Simulation summary

Q: What does r²SCAN+U+rVV10 give for rhombohedral chromic bromide (0001) (3 Br termination above 2 Cr)?
A: The surface energy is 0.12 J/m2.

Q: What does DFT-r2SCAN give for brownmillerite-type Ca2MnGaO5 (space group Ima2, #46)?
A: The magnetic moment is 0.44 μB/atom.

Q: What does DFT-r2SCAN give for the (100) surface of NiPdTe (space group Pnma) (ending in Te over Ni)?
A: The tensile surface stress averaged over directions is 1.4 N/m.

Task: estimate the r²SCAN+rVV10 result for a dilute Hf solute in Bi2 Mn1 Sr1 (space group I4/mmm, #139) (remark: it replaces Mn).
Answer: heat of solution at saturation 0.96 eV, change of volume 4.1 Å³ per solute atom and solute moment 0.4 μB